Ga$_2$S$_2$Te in Cc, No. 9, (010) facet, slab thickness = 10.4 Å by PET-OMAD-S+D3(BJ) (machine-learned potential) -> surface energy γ 0.79 J m⁻²
La$_2$Ni$_4$Sb$_2$CN in C2/m, No. 12 by DFT-HSE06 -> ΔH$_f$ -0.50 eV atom⁻¹
GaAlSbAs in P1 by r²SCAN0 (remark: doubtful) -> photon energy at which the absorption coefficient reaches 10 μm⁻¹ 2.935 eV, optical reflectance for 589 nm light 31.81 %, refractive index at a wavelength of 589 nm 3.583, extinction coefficient at 589 nm 0.110, refractive index at a wavelength of 193 nm 1.734, extinction coefficient at 193 nm 3.299
Ti$_2$PS$_2$ in R$\bar{3}$m, No. 166, two-dimensional crystal, 1L nanosheet by DFT (LDA) -> mean density of states in a window of roughly ±0.2 eV centred on E$_F$ 0.474 states/eV per atom
Cd$_5$ZnS$_2$Te$_4$ in Pm, No. 6, neutral V$_{\mathrm{S}}$ defect (site 2 of 2), 24-atom cell, chemical potentials of the pure elements by DFT-r2SCAN -> formation energy E$_f$ 2.99 eV
niobium dioxide in P2$_1$/c, No. 14, (001) facet, slab thickness = 10.1 Å by HSE12s -> calculated minimum direct band gap 1.518 eV
V$_3$Mo intermetallic in Fm$\bar{3}$m, No. 225, neutral v$_{\mathrm{V}}$ defect (next to 4 Mo and 4 V), supercell size: 32 atoms by DFT (LDA) -> mean density of states in a window of roughly ±0.4 eV centred on E$_F$ 1.297 states/eV per atom
Nb$_2$Mn$_2$Ni$_2$AlGa in P$\bar{4}$m2, No. 115 by DFT-PBEsol -> V/N 12.9 Å³ per atom
SnGe$_3$SeTe$_3$ in Pm, No. 6, In$_{\mathrm{Sn}}$ defect, 1 out of 4 by DFT-HSE06 -> calculated maximum gap around the Fermi energy 0.343 eV, calculated energy gap between occupied and unoccupied states 0.000 eV
V$_2$SeS in Pmc2$_1$, No. 26 by MS-B86bl (remark: doubtful: it includes the strain energy of another functional's geometry) -> ΔH$_f$ -0.66 eV atom⁻¹
La$_2$Pt$_6$Zn intermetallic, slab model of the (0001) surface, film thickness ~12 Å, plane indexed on the ordered lattice, Ni replacing the outermost Pt atoms by DFT-HSE06 -> workfunction 4.32 eV
mercury(II) cyanamide in P2$_1$/c, No. 14 by r²SCAN+rVV10 -> calculated maximum gap around the Fermi energy 2.196 eV, calculated energy gap between occupied and unoccupied states 2.196 eV
Na$_2$HOBr in P2$_1$/m, No. 11, (010) facet, slab thickness = 3.7 Å by DFT-r2SCAN (remark: doubtful: this method may have relaxed the cell to another structure than the given one) -> VBM depth below vacuum 6.07 eV
β-germanium nitride, Au$_{\mathrm{Ge}}$ defect, 1 out of 18 by r²SCAN+rVV10 -> total spin moment m$_s$ of the cell 1 μ_B, maximum local spin moment 0.314 μ_B
Ba2SnTe3 in P-3m1, (11-20) surface, 4.8 Å film by MACE-MPA-0 (machine-learned potential) -> surface energy γ 0.27 J m⁻²
Cu3Au-type VPt$_3$, Ga$_{\mathrm{V}}$ defect, 1 out of 8 by DFT-r2SCAN -> mean density of states in a window of roughly ±0.4 eV centred on E$_F$ 0.823 states/eV per atom, spin polarisation in the vicinity of the Fermi level 56.13 %, total spin moment m$_s$ of the cell 8.631 μ_B, maximum local spin moment 1.754 μ_B